DFT results

Formula & Space group & System & Functional & Remark & ⁶⁷Zn HFC tensor eigenvalue of least magnitude [MHz] & Intermediate-magnitude principal value of the ⁶⁷Zn hyperfine tensor [MHz] & Largest-magnitude principal value of the ⁶⁷Zn hyperfine tensor [MHz] \\
\hline
monoclinic indium gallium zinc oxide & P2/m & N-vacancy pair (N$_{\mathrm{O}}$–V$_{\mathrm{In}}$), Ga and Zn ordered in rows, charge 0, spin 1, on the In site with 6 O at a mean 2.19 Å and the O site with 1 Ga and 3 In at a mean 2.15 Å, about C1 symmetry, nucleus: Zn with 4 O at 1.94 to 2.19 Å and 1 N at 2.13 Å, 2.13 Å from the atom with the most spin & HSE06 hybrid DFT & the isotropic part lacks core polarization & 20.6 & 21.0 & 29.7 \\
zinc monoxide & - & F-N pair (F$_{\mathrm{O}}$–N$_{\mathrm{O}}$), charge +1, spin 1/2, about Cs symmetry, nucleus: Zn with 1 N at 1.91 Å and 2 O at 1.92 Å, 1.91 Å from the atom with the most spin & HSE06 hybrid DFT & the isotropic part lacks core polarization & -29.9 & -30.1 & -38.6 \\